Calculated properties

PBE+D3 gives S_Ga⁰ in β-gallium monosulfide (32-atom cell, S-rich) (remark: doubtful: it includes the strain energy of another functional's geometry) an energy of formation of 1.2 eV.
PET-OMAD-S (machine-learned potential) gives Sᵢ⁰ in ordered CdS₀.₅Se₀.₅ (space group R3m) (28-atom cell, from the pure elements) an energy of formation of 1.3 eV.
PBEsol gives v_P⁰ (next to 3 Al and 3 In) in In₂AlP₃ (space group P3̄m1) (24-atom cell, from the pure elements) an energy of formation of 0.5 eV.
MACE-MPA-0 (machine-learned potential) predicts that a neutral N vacancy (next to 4 Sc and 2 Y) in YScN2 (space group Pmmn) (32-atom cell, from the pure elements) has an energy of formation of 3.0 eV.
PBEsol predicts that v_Zr⁰ (6-fold site) in ZrWN₂ (space group P3) (36-atom cell, from the pure elements) has an energy of formation of 4.4 eV.
MACE-MPA-0 (machine-learned potential) predicts that Mn_Al⁰ in NbMn₂Al (space group Fm3̄m) (32-atom cell, from the pure elements) has an energy of formation of 1.3 eV.
PET-MAD-S 1.6 (machine-learned potential) predicts that a neutral Li interstitial in IrWO5 (space group Amm2) (28-atom cell, from the pure elements) has an energy of formation of -2.7 eV.
PET-MAD-S 1.6 (machine-learned potential) predicts that a neutral H interstitial in AuCdSn2 (space group P-3m1) (36-atom cell, from the pure elements) has an energy of formation of 0.9 eV.
LDA predicts that v_Si⁰ (site 3 of 4) in GeSi₂C₃ (space group Cm) (36-atom cell, from the pure elements) (remark: doubtful: it includes the strain energy of another functional's geometry) has an energy of formation of 1.8 eV.
PBEsol predicts that Pᵢ⁰ in Al₃NPSb (space group Cm) (36-atom cell, from the pure elements) has an energy of formation of 1.6 eV.
MACE-MPA-0 (machine-learned potential) gives a neutral Cu-on-Nb antisite in sulvanite Cu3NbS4 (space group P-43m) (32-atom cell, from the pure elements) an energy of formation of 4.3 eV.
PET-MAD-S 1.6 (machine-learned potential) gives v_W⁰ in ordered W₀.₅Mo₀.₅C (space group Pmm2) (32-atom cell, from the pure elements) an energy of formation of 5.1 eV.
PBEsol predicts that Liᵢ⁰ in ordered In₀.₅Al₀.₅N (space group R3̄m) (under -0.5% of biaxial strain in the (0001) plane (on the ordered crystal's own axes), 28-atom cell, from the pure elements) (remark: doubtful) has an energy of formation of 3.2 eV.
PBE predicts that v_O⁰ (next to 2 Hf) in ordered Hf₀.₅Zr₀.₅O₂ (space group P4̄m2) (24-atom cell, from the pure elements) has an energy of formation of 5.9 eV.
r²SCAN gives a neutral N interstitial in SnGe3Si2N8 (space group Pm) (28-atom cell, from the pure elements) an energy of formation of 4.4 eV.
rSCAN predicts that a neutral P vacancy (site 1 of 2) in B3P2Sb (space group P3m1) (24-atom cell, from the pure elements) (remark: doubtful: it includes the strain energy of another functional's geometry) has an energy of formation of 4.1 eV.
PBE gives v_Ge⁰ (site 2 of 2) in SiGe₂N₄ (space group P2₁/m) (28-atom cell, from the pure elements) (remark: doubtful: it includes the strain energy of another functional's geometry) an energy of formation of 8.8 eV.
PBE+D3(BJ) predicts that Va_V⁰ in VMoS₂Se₂ (space group P3m1) (24-atom cell, from the pure elements) has an energy of formation of 4.2 eV.
LDA predicts that a neutral Hf interstitial in 1T-HfS2 (space group P-3m1) (27-atom cell, Hf-rich) (remark: doubtful: it includes the strain energy of another functional's geometry) has an energy of formation of -2.0 eV.
PET-MAD-S 1.6 (machine-learned potential) predicts that Al_In⁰ (site 1 of 2) in ordered In₀.₄Al₀.₆P (space group Cm) (30-atom cell, from the pure elements) has an energy of formation of -0.9 eV.
SevenNet-0+D3(BJ) (machine-learned potential) predicts that v_Zn⁰ (site 1 of 4) in ordered Cd₀.₂Zn₀.₈S (space group Cm) (30-atom cell, from the pure elements) has an energy of formation of 3.7 eV.
PBE gives Wᵢ⁰ in ordered WS₀.₂₅Se₁.₇₅ (space group P3m1) (36-atom cell, from the pure elements) (remark: doubtful: it includes the strain energy of another functional's geometry) an energy of formation of 4.9 eV.
PBE+D3(BJ) gives a neutral Se-on-Mo antisite in TiMoSSe3 (space group P3m1) (24-atom cell, from the pure elements) an energy of formation of 4.8 eV.
PBEsol predicts that v_Ge⁰ in W₃Ge₂Si₄ (space group Fmm2) (27-atom cell, from the pure elements) (remark: doubtful: it includes the strain energy of another functional's geometry) has an energy of formation of 2.3 eV.
LAK gives a neutral N vacancy (site 2 of 4) in α-Si3N4 (space group P31c) (28-atom cell, N-rich) (remark: doubtful: it includes the strain energy of another functional's geometry) an energy of formation of 6.5 eV.
PET-OMat-S (machine-learned potential) gives Ti_As⁰ in BaTi₂As₂O (space group P4/mmm) (24-atom cell, from the pure elements) an energy of formation of 4.5 eV.
PBEsol predicts that Cu_Zr⁰ in ZrAgCu₄ (space group F4̄3m) (24-atom cell, from the pure elements) has an energy of formation of 2.2 eV.
r²SCAN gives a neutral Zn vacancy in HgZnSe2 (space group R3m) (28-atom cell, from the pure elements) an energy of formation of 3.1 eV.
PET-OMat-S (machine-learned potential) gives v_Si⁰ (site 2 of 5) in ordered Ge₀.₅Si₂.₅N₄ (space group Pm) (28-atom cell, from the pure elements) an energy of formation of 11.2 eV.
AM05 gives a neutral Te-on-In antisite in AgInTe2 (space group I-42d) (32-atom cell, from the pure elements) (remark: doubtful: it includes the strain energy of another functional's geometry) an energy of formation of 2.3 eV.
r²SCAN predicts that a neutral S-on-In antisite (4-fold site) in In2CS (space group P3m1) (36-atom cell, from the pure elements) (remark: doubtful: it includes the strain energy of another functional's geometry) has an energy of formation of 1.1 eV.
r²SCAN predicts that v_Ti⁰ (next to 4 C and 2 N) in Ti₃CN₂ (space group I4/mmm) (30-atom cell, from the pure elements) has an energy of formation of 5.9 eV.